First-principles data

Sb2Te3, sheet / DFT (PBEsol) / electron affinity: 4.1 eV
HfS2Se2Sn, nanosheet, +3% uniaxial strain in its plane, at right angles to a shortest lattice vector / hybrid DFT (HSE06) (remark: doubtful) / electron affinity: 6.0 eV
Br4CdZn, nanosheet / DFT (PBEsol) / electron affinity: 3.6 eV
AlB3N2P2, nanosheet / DFT (PBEsol) / electron affinity: 3.8 eV
CaHBr, sheet / DFT (PBEsol) / electron affinity: 2.7 eV
IIn, nanosheet / DFT (PBEsol) / electron affinity: 2.8 eV
WMoTe4, sheet, +0.8% biaxial strain in its plane / RPBE (remark: doubtful: the k-points may have missed a band edge, or a crossing of bands) / electron affinity: 3.8 eV
In2SeTe, nanosheet, -1% biaxial strain in its plane / DFT (PBEsol) / electron affinity: 3.7 eV
AsBrZr, nanosheet, +2.4% uniaxial strain in its plane, at right angles to a shortest lattice vector, other dimensions held / PW91 (remark: doubtful) / electron affinity: 3.6 eV
As2Te3, nanosheet / r2SCAN+D3(BJ) / electron affinity: 4.1 eV
Mo2SSe3, nanosheet, +1.5% uniaxial strain along a shortest lattice vector / HSE06@PBE (remark: doubtful) / electron affinity: 3.3 eV
S2Zr, nanosheet, -1.5% biaxial strain in its plane / HSE06@PBE / electron affinity: 5.5 eV
GeSe, nanosheet, -0.5% biaxial strain in its plane / DFT-LDA (remark: doubtful) / electron affinity: 3.7 eV
GeSSe, nanosheet / DFT-LDA (remark: doubtful) / electron affinity: 6.0 eV
Sc2SeTe2, nanosheet, +3% uniaxial strain in its plane, at right angles to a shortest lattice vector / optB88-vdW (remark: doubtful) / electron affinity: 4.4 eV
Ga3SSe2, nanosheet, +3% biaxial strain in its plane / HSE06@PBE / electron affinity: 4.2 eV